First-principles data

F on O's site in Nb2O5 (P1) (site 1a at 0.86 0.31 0.41) was studied in r2SCAN with HSE06 band edges (remark: further charges may be stable), where its PL FWHM (300 K, hole capture, initial charge 0) equals 0.63 eV.

Within r2SCAN+rVV10 with HSE06 band edges, Cl_i in AcCl3 (P6_3/m) (remark: further charges may be stable) is found to have a PL FWHM (300 K, electron capture, initial charge 0) of 0.58 eV.